Simulation summary

At the r²SCAN+U level, SrBiFeTiO6 (space group R3) shows a rigidity modulus of 65.6 GPa, a Young's modulus of 167 GPa, a Poisson ratio of 0.27, a ρ_calc of 6.65 g/cm³, a bulk modulus −V(∂P/∂V) of 118 GPa and a universal anisotropy index A^U of 0.71.

According to r2SCAN, Ag2Au4Sb (space group I4/mmm) has a per-atom electron population of the occupied Ag(4d) states of 9.9, an Ag 4d-band center vs. E_F (occupied states) of -4.65 eV, a per-atom electron population of the occupied Au(5d) states of 9.8, an Au 5d-band center vs. E_F (occupied states) of -4.32 eV, a per-atom electron population of the occupied Sb(5s) states of 1.9 and a Sb 5s-band center vs. E_F (occupied states) of -9.21 eV.

At the r2SCAN level, ZrTiFe (space group Imma) shows a bulk elastic modulus of 109 GPa.

At the r2SCAN level, Mg2Ir2Si3 (space group C2/m) shows an intensity reflection coefficient at 450 nm of 39 %, an intensity reflection coefficient at 550 nm of 40 %, an intensity reflection coefficient at 633 nm of 46 % and an intensity reflection coefficient at 650 nm of 47 %.

According to r²SCAN+rVV10, SrY6OsBr12 (space group R-3) has an yttrium site moment of 0.10 μB and an osmium site moment of -0.10 μB.

At the r2SCAN level, AcH(CN2) (space group P21/m) shows a CBM effective mass of 1.10 m₀.

According to r²SCAN+U, MgVSiO5 (space group P1) has a heat of formation of -2.85 eV per atom.

According to HSE06, Fe3Cr2V(PO4)6 (space group P1) has a calculated minimum direct band gap of 2.45 eV.

At the r²SCAN+rVV10 level, La3MgO (space group Pm-3m) shows an unscreened plasma frequency of 4.43 eV, a v_F,rms of 5.32 ×10⁵ m/s and a λ × ρ_0 of 13.4 ×10⁻¹⁶ Ω m².

According to r2SCAN, ThCr2Si2 (space group I4/mmm) has a Fermi-level density of states of 0.33 per eV per atom.

At the r²SCAN+rVV10 level, C5H5BrCuIN2 (space group P21/c) shows a principal component of the electric field gradient at the copper site of -4.72 ×10²¹ V/m², a Cu-site field-gradient asymmetry parameter of 0.41, an absolute value of eQV_zz/h at the copper nucleus of 25.1 MHz, a highest NQR transition frequency for Cu of 12.9 MHz, a principal component of the electric field gradient at the iodine site of -22.4 ×10²¹ V/m² and an I-site field-gradient asymmetry parameter of 0.75.

According to r²SCAN+rVV10, AgBeCl3 (space group P21/c) has a m_h* (∥ b) of 10 m₀, a hole eff. mass (8° from a) of 11 m₀ and a hole mass 8° off the ab-plane normal of 14 m₀.

According to r²SCAN+rVV10, La4InTe2Se (space group P2/m) has an intensity reflection coefficient at 450 nm of 23 %, an intensity reflection coefficient at 550 nm of 32 %, an intensity reflection coefficient at 633 nm of 36 % and an intensity reflection coefficient at 650 nm of 37 %.

At the r²SCAN+rVV10 level, Rb2LiSb (space group Cmcm) shows a splitting of the top two valence bands of 0.00 eV.

At the r2SCAN level, La2RhPt (space group P21/m) shows a per-atom electron population of the occupied Pt(5d) states of 8.9 and a Pt 5d-band center vs. E_F (occupied states) of -3.50 eV.

According to r2SCAN, ScHf2In3 (space group P4/mmm) has a ρλ product along the least favorable axis of 42.3 ×10⁻¹⁶ Ω m².